First-principles data

## the reaction cyclo[C(CH2CH3)CH2CH2CHCH]* → EtCpH* + H* on Ru(10-11), EtCpH: 1-ethylcyclopentadiene
harmonic transition-state theory on r²SCAN+rVV10//rev-vdW-DF2 results
remark: the same calculation in rev-vdW-DF2 missed its lab check on barriers
log10 of the forward rate constant in s⁻¹ (200 °C): 12.6
log10 of the forward rate constant in s⁻¹ (300 °C): 12.7
log10 of the forward rate constant in s⁻¹ (400 °C): 12.8
log10 of the backward rate constant in s⁻¹ (300 °C, per site at unit coverages): 5.3

## CH$_3$CH$_2$CH$_2$CH$_3$(a) → CH$_3$CH$_2$CH$_2$CH$_2$(a) + H(a) on the Mo(110) facet
harmonic transition-state theory on r²SCAN+rVV10//rev-vdW-DF2 results
remark: the same calculation in rev-vdW-DF2 missed its lab check on barriers
log10 of the forward rate constant in s⁻¹ (200 °C): 6.1
log10 of the forward rate constant in s⁻¹ (300 °C): 7.2
log10 of the forward rate constant in s⁻¹ (400 °C): 7.9
log10 of the backward rate constant in s⁻¹ (300 °C, per site at unit coverages): -0.4
log10 of the reaction probability per collision from the gas (300 °C): -3.3